{"compound": "ZrGa2", "space_group": "Cmmm", "system": "(010) surface, 13.0 Å film", "method": "PBEsol", "remark": "doubtful: it includes the strain energy of another functional's geometry", "specific surface energy [J/m²]": 1.40}
{"compound": "NiPdFeMn", "space_group": "No. 99", "system": "(110) facet, 5.7 Å thin film", "method": "PBEsol", "specific surface energy [J/m²]": 2.04}
{"compound": "hcp Y", "space_group": "P63/mmc", "system": "(0001) surface, 13.9 Å film", "method": "WC", "remark": "doubtful: it includes the strain energy of another functional's geometry", "specific surface energy [J/m²]": 1.10}
{"compound": "TiW", "space_group": "P21/m", "system": "(001) surface, 10.3 Å film", "method": "PBEsol", "specific surface energy [J/m²]": 2.53}
{"compound": "Mg3Ru2", "space_group": "P4132", "system": "(001) surface, 3.4 Å film", "method": "PBE", "remark": "doubtful: it includes the strain energy of another functional's geometry", "specific surface energy [J/m²]": 1.55}
{"compound": "FeNiB2", "space_group": "Pmn21", "system": "(010) surface, 5.1 Å film", "method": "PBEsol", "remark": "doubtful", "specific surface energy [J/m²]": 2.78}
{"compound": "TiPtSi2", "space_group": "Pmn21", "system": "(010) surface, 16.4 Å film", "method": "PBEsol", "specific surface energy [J/m²]": 1.82}
{"compound": "CrSn2", "space_group": "P6222", "system": "(0001) surface, 9.9 Å film", "method": "PBEsol", "specific surface energy [J/m²]": 0.60}
{"compound": "Mn2LaSi2", "space_group": "No. 139", "system": "(101) facet, 7.5 Å thin film", "method": "PBE", "specific surface energy [J/m²]": 1.60}
{"compound": "SnCuAg2", "space_group": "No. 11", "system": "(010) facet, 6.8 Å thin film", "method": "PBEsol", "specific surface energy [J/m²]": 0.88}
{"compound": "α-NiS", "space_group": "P63/mmc", "system": "(11-20) surface, 5.1 Å film", "method": "r2SCAN", "remark": "doubtful: it includes the strain energy of another functional's geometry", "specific surface energy [J/m²]": 0.56}
{"compound": "δ-tungsten mononitride", "system": "(11-20) facet, 4.3 Å thin film", "method": "PET-OMAD-S (machine-learned potential)", "specific surface energy [J/m²]": 2.23}
{"compound": "WSi3C4", "space_group": "No. 156", "system": "(11-20) facet, 7.8 Å thin film", "method": "PBE", "specific surface energy [J/m²]": 2.29}
{"compound": "Al3PtCoNi", "space_group": "No. 99", "system": "(110) facet, 6.1 Å thin film", "method": "PET-OMat-S (machine-learned potential)", "specific surface energy [J/m²]": 1.60}
{"compound": "ordered InP0.6Sb0.4", "space_group": "No. 119", "system": "(100) facet, 4.3 Å thin film", "method": "r2SCAN", "remark": "doubtful: it includes the strain energy of another functional's geometry", "specific surface energy [J/m²]": 0.46}
{"compound": "dhcp Co", "space_group": "P63/mmc", "system": "(0001) surface, 13.9 Å film", "method": "PBEsol", "specific surface energy [J/m²]": 2.49, "measured": "Co (Fm-3m): mean surface energy 1.95 J/m² (solid at melting point)"}
{"compound": "MoZrP", "space_group": "No. 189", "system": "(10-10) facet, 6.0 Å thin film", "method": "SevenNet-0 (machine-learned potential)", "specific surface energy [J/m²]": 1.89}
{"compound": "Cu2Th", "space_group": "No. 191", "system": "(11-20) facet, 10.8 Å thin film", "method": "r2SCAN", "specific surface energy [J/m²]": 1.62}
{"compound": "ordered InBr0.5I0.5", "space_group": "No. 38", "system": "(110) facet, 9.8 Å thin film", "method": "PBEsol", "specific surface energy [J/m²]": 0.13}
{"compound": "TlInP2", "space_group": "R3m", "system": "(11-20) surface, 6.4 Å film", "method": "PBE", "specific surface energy [J/m²]": 0.52}
{"compound": "Mo3NaS3", "space_group": "No. 176", "system": "(0001) facet, 11.1 Å thin film", "method": "LDA", "remark": "doubtful: it includes the strain energy of another functional's geometry", "specific surface energy [J/m²]": 1.27}
{"compound": "rutile MgF2", "space_group": "P42/mnm", "system": "(001) surface, 6.2 Å film", "method": "WC", "remark": "doubtful: it includes the strain energy of another functional's geometry", "specific surface energy [J/m²]": 0.92}
{"compound": "MoGeSi", "space_group": "No. 11", "system": "(010) facet, 3.4 Å thin film", "method": "PBEsol", "remark": "doubtful: it includes the strain energy of another functional's geometry", "specific surface energy [J/m²]": 2.12}
{"compound": "BiIn2", "space_group": "No. 187", "system": "(11-20) facet, 5.4 Å thin film", "method": "PBEsol", "specific surface energy [J/m²]": 0.34}